## Sc2InS (#166)
MACE-MPA-0 (machine-learned potential) results
volume: 21.1 Å³/atom

## Sr3Zn2Sn2 (#71)
BEEF-vdW results
volume: 32.2 Å³/atom

## Sr3Ga3Ge2TaO14 (#150), under biaxial strain of +1% in the (0001) plane
r2SCAN+D3(BJ) results
volume: 13.6 Å³/atom

## Hg2Zn2S3Se (#160)
HSE06 results
volume: 23.7 Å³/atom

## MnCo4Pt (#10), uniaxial [100] strain of +3%
MACE-MPA-0 (machine-learned potential) results
volume: 12.6 Å³/atom

## ZrNbC2 (#187), at p = 5 GPa
PBEsol results
volume: 11.5 Å³/atom

## CaIrPb2 (#63), under biaxial strain of -2% in the (001) plane
HSE06 results
volume: 23.7 Å³/atom

## ordered AgTe0.5S0.5 (#36)
MACE-MPA-0 (machine-learned potential) results
volume: 25.8 Å³/atom

## AuPd2CuSn2 (#156), uniaxial [1-100] strain of +1%
HSE12 results
volume: 16.9 Å³/atom

## ScHgIn2 (P4/mmm)
MACE-MPA-0 (machine-learned potential) results
volume: 22.8 Å³/atom

## ZrTiSi (#139)
PBEsol results
volume: 17.1 Å³/atom

## CsUO3Br (#11), uniaxial [010] strain of +3%
LDA+SOC results
volume: 22.3 Å³/atom

## Cd6S2SeTe3 (#156)
r2SCAN results
volume: 30.7 Å³/atom

## Pb2Sn2HgS5 (#8)
PET-OMat-S (machine-learned potential) results
volume: 26.5 Å³/atom

## Nb6NiAg (#200)
PBEsol results
volume: 16.6 Å³/atom

## Mo2Al3 (I4/mmm)
rMS-RPBEl results
volume: 15.4 Å³/atom